Within DFT-r2SCAN, monoclinic RuSc6Zn3 (P2_1/m) is found to have a density of states at the Fermi energy of 0.41 per eV per atom.
Within DFT-r2SCAN, Sc3Ni4Ge2Si2 (Immm) is found to have a density of states at the Fermi energy of 0.41 per eV per atom.
Within r²SCAN+rVV10, KCuMnTe3 (P21/m) is found to have a density of states at the Fermi energy of 0.47 per eV per atom.
Within DFT-r2SCAN, tetragonal Pt6RhSn (P4/mmm) is found to have a density of states at the Fermi energy of 0.97 per eV per atom.
VW4Ir5 (P4/mmm) was studied in DFT-r2SCAN, where its density of states at the Fermi energy equals 0.48 per eV per atom.
Within DFT-r2SCAN, Ni2SnBi (Pmmn) is found to have a density of states at the Fermi energy of 0.56 per eV per atom.
trigonal BiRh2Te3 (P-3m1) was studied in r²SCAN+rVV10, where its density of states at the Fermi energy equals 0.19 per eV per atom.
trigonal CHf6 (P-31m) was studied in DFT-r2SCAN, where its density of states at the Fermi energy equals 0.53 per eV per atom.
Within DFT-r2SCAN, monoclinic Ca3N6YZr2 (C2/m) is found to have a density of states at the Fermi energy of 0.52 per eV per atom.
Within DFT-r2SCAN, tetragonal Cu2GeP2SiZr2 (P-4m2) is found to have a density of states at the Fermi energy of 0.13 per eV per atom.
Within DFT-r2SCAN, tetragonal Co3Ga2Nb (P4/mmm) is found to have a density of states at the Fermi energy of 0.40 per eV per atom.
Within DFT-r2SCAN, orthorhombic CrMg14Zn (Amm2) is found to have a density of states at the Fermi energy of 0.32 per eV per atom.